Computed values

formula	case	theory	remark	result
a free-standing (001) film of 6 cation layers cut from antipolar orthorhombic (Pbca) ZrO2	indexed on a 10.1 × 5.3 × 5.1 Å cell, bare	PBEsol in Quantum ESPRESSO on r2SCAN+rVV10 geometries	not checked against measurements	γ_surf (mean of both faces) 1.7 J m-2
free-standing HfO2 slab (parent phase: polar orthorhombic Pca21, orientation: (110), cation layers: 8)	polar direction c, surface excess of 3 O per 36 Å² on each side, as peroxo species	one-shot HSE06 on r2SCAN+rVV10 orbitals and geometries	not checked against measurements	γ_surf (mean of both faces, relative to the crystal and free O2 at 0 K) 2.5 J m-2; energy with respect to the bulk monoclinic (P21/c) phase and isolated O2 at 0 K 770.9 meV per cation; ΔE_bulk of the parent phase relative to the m-phase (P21/c) 71.9 meV per cation; adsorption energy per O atom as peroxide, relative to the bare film and O2 (negative if favorable) 0.595 eV; Δ(E_vac − E_VBM) relative to the bare film (bulk VBM, mean of the two faces) 2.25 eV